Simulation summary

ωB97X-D3(BJ) run on gaseous MoO2Me⁻, triplet, anion of: methyldioxomolybdenum (remark: a ground state's spin is unsure) finished: Hirshfeld charge on Mo = 0.48 e, Hirshfeld partial charge on each oxygen atom = -0.56 e, Hirshfeld charge of the methyl ligand = -0.37 e, Hirshfeld atomic spin population of molybdenum = 1.84, Hirshfeld ρs per O atom = 0.04, methyl Hirshfeld spin population = 0.09
PBEsol on rescaled r²SCAN geometries run on aluminium [Fm-3m], Ta_Al-O_i pair, 3.49 Å pair in a 108-site cell, 2 host atoms common to both first shells, O–Al coordination number 4 (remark: not checked against measurements; takes r2SCAN's k-mesh correction, which is too large for this functional; the interaction reaches far, so further shells and periodic images may matter; may not be converged with the k-mesh) finished: binding energy of the complex (positive if association is favoured) = -0.013 eV
r²SCAN-D4//ωB97X-D3(BJ) run on dissociative ionization of gaseous TiCl(NH2)2 by electron impact to give TiCl(NH2) + NH2⁺ + 2 e⁻ (remark: not checked against measurements) finished: 0 K thermochemical threshold energy = 15.08 eV
DFT-HSE06 run on ZnInGaO4 [R3m], Ta on Ga's site, with the pure elements as reservoirs (remark: a hybrid suits this metal reservoir poorly; not checked against measurements) finished: E_form (EF at midgap) = -3.83 eV, favoured charge state with the Fermi energy at the middle of the band gap = 2 e, formation energy at the VBM for charge state +2 = -6.87 eV
r²SCAN with HSE06 band edges run on tetragonal barium metatitanate [P4mm], Rh_Ti defect (remark: the perfect host is probably unstable at 0 K; a further charge may be stable) finished: most positive stable charge = 2 e, q_min (lowest stable charge state) = -2 e
RPBE ΔSCF on r²SCAN+rVV10 geometries run on clean (001)-oriented C54 TiSi2 surface, C atom (in CH3; bonded to 3 H, and to Si and Ti of the surface) of reacted GaMe3 (split into C2H6Ga (on Si and Ti) and CH3 (on Si and Ti)), at a coverage of 0.64/nm² (remark: not checked against measurements; the thin slab distorts; the surface is metastable, as it has a lower form; other products may be lower) finished: C 1s core-level shift (CLS) referenced to C with 3 H and one Ga as bonded neighbors in the free TMGa molecule, corrected by adding the work function of the adsorbate-free surface = -1.49 eV
rev-vdW-DF2 run on Ge(100)-2×1 saturated with one OH and one H per dimer (OH groups aligned on one side of the row), band of the Hf-O stretch of O bonded to Ge and Hf (mixed with the Ge-O stretch of O bonded to Ge and Hf; one mode per cell) at the reacting site after the step O-H* + HfCl4 → O-HfCl3* + HCl, cell covering 1.3 square nanometres (remark: the product may have lower forms) finished: average interatomic distance in the bonds that stretch = 1.912 Å
r²SCAN with HSE06 band edges run on tausonite (strontium titanium trioxide), Ga_Sr defect, each chemical potential set to the energy per atom of the pure element (remark: not checked against measurements) finished: E_form (EF at midgap) = 4.27 eV, favoured charge state with the Fermi energy at the middle of the band gap = 1 e
DFT-HSE06 run on monoclinic HfO2 [P21/c], interstitial Mo, charge +3, spin 1/2, about C1 symmetry, nucleus: Mo with 7 O at 2.03 to 2.29 Å and 1 Hf at 2.50 Å, part of the defect and with the most spin (remark: transition-metal guests' couplings missed their lab check; the orbital term is left out, and may be large) finished: isotropic ⁹⁵Mo hyperfine coupling a = 48.8 MHz, axial ⁹⁵Mo hyperfine coupling b (A∥ = a + 2b) = -25.5 MHz
RPBE//rev-vdW-DF2 run on cyclo[C(CH2)CCCHCH] adsorbed on Sc/Si-terminated ScSi(010) (axes c < a < b) (remark: the same calculation in rev-vdW-DF2 missed its lab check) finished: formation energy w.r.t. CH4(g) + H2(g) = 8.03 eV
DFT-HSE06 run on α-aluminum(III) oxide [R-3c], Ni_Al defect, most stable geometry for each charge state (remark: not checked against measurements) finished: lowest principal value of the elastic dipole tensor for q = +1, EF = E_VBM (positive = expansive) = -3.3 eV, elastic dipole tensor, middle principal component, q = +1, EF at VBM, positive if the defect expands the lattice = -3.3 eV, highest principal component of the elastic dipole tensor, P_max (charge state +1, Fermi level at the valence band maximum, positive for expansion of the host) = 4.7 eV
RPBE//rev-vdW-DF2 run on CH3N(CH3)CH2C(CH3)O(ads) on Cu(111) (remark: the same calculation in rev-vdW-DF2 missed its lab check) finished: adsorption energy (negative values indicate binding) = 0.52 eV, E_form using CH4, H2O, NH3 and H2 gases as references = 6.89 eV
r²SCAN+rVV10 run on a free-standing (110) film of 12 cation layers cut from polar orthorhombic (Pca21) Hf0.5Zr0.5O2, polar axis c, Hf and Zr in alternate planes, bare (remark: not checked against measurements) finished: ⟨M–O⟩ bond length of 2-coordinated surface O atoms = 2.00 Å, average q_Bader of surface O bound to 2 cations = -1.26 e, ⟨M–O⟩ bond length of 3-coordinated surface O atoms = 2.11 Å, average q_Bader of surface O bound to 3 cations = -1.31 e
PBE0-D3(BJ)//ωB97X-D3(BJ) run on gas-phase dissociative electron attachment e⁻ + Hf(NH2)2(NMe2) → Hf(NH2)2⁻ + NMe2 (remark: not checked against measurements) finished: 0 K thermochemical threshold energy = 3.64 eV
a collision-limit estimate on ωB97M(2)//PBE0-D3(BJ) run on gas-phase reaction [Cd(OH)2]2 → 2 Cd(OH)2 (remark: not checked against measurements; a structure keeps a stray imaginary mode) finished: log10 of the upper-bound first-order rate constant (s⁻¹) in the high-pressure limit at 200 °C = 1.7, log10 of the upper-bound first-order rate constant (s⁻¹) in the high-pressure limit at 300 °C = 4.5, log10 of the upper-bound first-order rate constant (s⁻¹) in the high-pressure limit at 400 °C = 6.4
ωB97M-V//ωB97X-D3(BJ) run on the product complex of the gas-phase ligand exchange Rh(CH2CHCH2)3 + AlI3 → Rh(CH2CHCH2)2I + Al(CH2CHCH2)I2, singlet (remark: not checked against measurements) finished: ΔH(298 K) relative to separated reactants = -112.1 kJ mol⁻¹